Simulation summary

According to DFT-PBE, Mo3Co3C (space group Fd-3m) has a largest on-site spin moment of 1.140 Bohr magnetons.
According to PBE+U, Mn9Co3O16 (space group P-4m2, No. 115) has a largest on-site spin moment of 4.540 Bohr magnetons.
According to r2SCAN+rVV10, TiCoCuNi (space group P4mm, No. 99) has a largest on-site spin moment of 1.263 Bohr magnetons.
According to DFT-PBEsol, Gd2OSe2 (space group Pnma, No. 62) has a largest on-site spin moment of 6.777 Bohr magnetons.
At the DFT-PBEsol level, Sr2VReS6 (space group Fm-3m) (remark: doubtful) shows a largest on-site spin moment of 0.763 Bohr magnetons.
At the DFT-HSE06 level, CoCdCr4O8 (space group F-43m, No. 216) (on the lattice of CoZnCr4O8) shows a largest on-site spin moment of 2.903 Bohr magnetons.
According to DFT-r2SCAN, KV2O5 (space group Pmmn) has a largest on-site spin moment of 0.610 Bohr magnetons.
According to DFT (LDA), Ti2S3Te (space group P3m1, No. 156) (on the lattice of Mo2S3Te) has a largest on-site spin moment of 0.018 Bohr magnetons.
At the DFT-PBE level, V2Cd10Al3 (space group Pnnm, No. 58) shows a largest on-site spin moment of 2.130 Bohr magnetons.
At the DFT-HSE06 level, BiVSe4 (space group P-6m2) shows a largest on-site spin moment of 1.379 Bohr magnetons.
At the DFT-r2SCAN level, LiCuMnF4 (space group Imma, No. 74) shows a largest on-site spin moment of 4.610 Bohr magnetons.
At the DFT-PBE level, EuTl2 (space group P63/mmc, No. 194) shows a largest on-site spin moment of 6.821 Bohr magnetons.